First-principles data

Task: estimate the rev-vdW-DF2 result for AlCl₃ on the Al/Co-terminated (110) surface of CoAl at an initial CH₂CHCH₂ coverage of 3.3 nm⁻² (0.91 nm² surface supercell).
Answer: d$_{min}$(Al–Co), adsorbate Al to surface Co 2.35 Å, nearest-neighbor distance from adsorbate Al to surface Al 3.11 Å, d$_{min}$(Cl–Co), adsorbate Cl to surface Co 2.35 Å and longest Al–Cl bond in the adsorbed species 2.30 Å